DFT results

| formula | symmetry | system | theory | remark | result |
|---|---|---|---|---|---|
| GaInO4Zn | P2/m | Zn(i) center, Ga and Zn ordered in rows, charge +2, on the In site with 6 O at 2.17 to 2.23 Å | DFT (r2SCAN) | such values missed their lab check; metastable, as the same atoms form a lower defect | initial-state O 1s binding-energy shift from the perfect crystal (mean over 2 atoms 2.1 Å from the defect's centre) 1.02 eV; initial-state O 1s binding-energy shift from the perfect crystal (one atom 2.3 Å from the defect's centre) 0.91 eV; initial-state O 1s binding-energy shift from the perfect crystal (mean over 2 atoms 2.4 Å from the defect's centre) 0.99 eV; initial-state O 1s binding-energy shift from the perfect crystal (one atom 2.5 Å from the defect's centre) 0.96 eV; initial-state O 1s binding-energy shift from the perfect crystal (one atom 3.2 Å from the defect's centre) 1.12 eV; initial-state O 1s binding-energy shift from the perfect crystal (one atom 3.3 Å from the defect's centre) 1.04 eV |
| alpha-quartz SiO2 | P3221 | P on Si's site next to interstitial O, charge 0, spin 1/2, about C2 symmetry, nucleus: O with 1 P at 1.57 Å, part of the defect and with the most spin | r2SCAN on HSE06 geometries | - | quadrupole coupling eQVzz/h of ¹⁷O -9.59 MHz; net spin on the atom (in its Voronoi cell) 0.759 electrons |